First-principles data

rocksalt MgO, neutral Mg monovacancy, supercell of 54 atoms; DFT (PBEsol); net spin moment of the cell 1.967 μB; largest spin moment on one atom 0.158 μB
Cd₂SSe (P-4m2, #115), Mn on the Cd site, 25% Mn doping; LAK; net spin moment of the cell 5 μB; largest spin moment on one atom 4.356 μB
HfCl₄ (P-1, #2), neutral Cl monovacancy (2-fold site), supercell of 30 atoms; DFT (LDA); net spin moment of the cell 1 μB; largest spin moment on one atom 0.449 μB
CaF₂ (Fm-3m, #225), S on the F site, 1/16 substitution; DFT (PBEsol); net spin moment of the cell 1 μB; largest spin moment on one atom 0.406 μB
W₂S₃Se (P3m1, #156), P on the S site (site 1 of 3), 16.7% P doping; HSE03 (remark: doubtful); net spin moment of the cell 0.047 μB; largest spin moment on one atom 0.028 μB
wurtzite GaN (P6₃mc, #186), neutral Ga monovacancy, supercell of 36 atoms; DFT (r2SCAN); net spin moment of the cell 3 μB; largest spin moment on one atom 0.277 μB
M'-type YTaO₄, neutral Y on the Ta site, supercell of 24 atoms; PW91; net spin moment of the cell 2 μB; largest spin moment on one atom 0.474 μB
beta-NaS, neutral S on the Na site (site 2 of 2), supercell of 32 atoms; DFT (PBEsol); net spin moment of the cell 0.991 μB; largest spin moment on one atom 0.172 μB
Li₂TaNbO₆ (R3, #146), Hf on the Ta site, 1/4 substitution; DFT (PBEsol); net spin moment of the cell 1 μB; largest spin moment on one atom 0.098 μB
Ni₂SiO₄ spinel, Sb on the Si site, 1/4 substitution; DFT (r2SCAN); net spin moment of the cell 15.04 μB; largest spin moment on one atom 1.639 μB
tetragonal LaOCl, N on the O site, 1/8 substitution; DFT (PBE); net spin moment of the cell 0.998 μB; largest spin moment on one atom 0.501 μB
BiSb₃Se₃Te₃ (Cm, #8), P on the Te site (site 3 of 3), 1/9 substitution; PBEsol+D3(BJ) (remark: doubtful); net spin moment of the cell 0.485 μB; largest spin moment on one atom 0.026 μB
CdZnO₂ (P3m1, #156), neutral Zn monovacancy (site 1 of 2), supercell of 32 atoms; hybrid DFT (HSE06); net spin moment of the cell 2 μB; largest spin moment on one atom 0.433 μB
Ge₃Si₃N₈ (Pm, #6), neutral Ge monovacancy (site 2 of 3), supercell of 42 atoms; WC; net spin moment of the cell 4 μB; largest spin moment on one atom 1.003 μB
Zn₂SSe (R3m, #160), neutral Zn monovacancy (next to 3 S and 1 Se), supercell of 28 atoms; LAK (remark: doubtful: the moment doesn't fit the electron count, so bands are partly filled on this k-mesh); net spin moment of the cell 0.593 μB; largest spin moment on one atom 0.108 μB
Ga2AlN3 (Immm), Ti substituting for Ga, 1 in 10; DFT (PBE) (remark: doubtful: the moment doesn't fit the electron count, so bands are partly filled on this k-mesh); net spin moment of the cell 0.682 μB; largest spin moment on one atom 0.490 μB
bcc Fe (Im-3m, #229); DFT (PBEsol); net spin moment of the cell 33.25 μB; largest spin moment on one atom 2.103 μB [expt.: ordered moment = 2.22 μB (bcc, for Fe, polarised neutron diffraction)]
GaAl₄P₅ (Cm, #8), neutral P monovacancy (site 3 of 5), supercell of 30 atoms; DFT (PBEsol) (remark: doubtful: the moment doesn't fit the electron count, so bands are partly filled on this k-mesh); net spin moment of the cell 0.750 μB; largest spin moment on one atom 0.061 μB
Mo₂S₂SeTe (P3m1, #156), neutral Mo monovacancy (next to 3 S and 3 Te), supercell of 24 atoms; hybrid DFT (HSE06); net spin moment of the cell 0.000 μB; largest spin moment on one atom 0.000 μB
Na₂PdC₂ (P-3m1, #164), Ir on the Pd site, 1/6 substitution; DFT (r2SCAN) (remark: doubtful); net spin moment of the cell 0.999 μB; largest spin moment on one atom 0.604 μB
Sb₄S₃Te₃, I on the Te site (site 1 of 3) in a sheet, 1/6 substitution; DFT (PBEsol) (remark: doubtful); net spin moment of the cell 0.316 μB; largest spin moment on one atom 0.020 μB
CdSbS2Br (C2/m), Si substituting for Sb, 16.7% Si; DFT (PBEsol); net spin moment of the cell 1 μB; largest spin moment on one atom 0.201 μB
GaS, Pb on the Ga site in a sheet, 1/18 substitution; hybrid DFT (HSE06) (remark: doubtful); net spin moment of the cell 1 μB
WMo₃Se₈ (Pmm2, #25), neutral Mo on the Se site (site 4 of 4), supercell of 24 atoms; rev-vdW-DF2; net spin moment of the cell 2.003 μB; largest spin moment on one atom 1.508 μB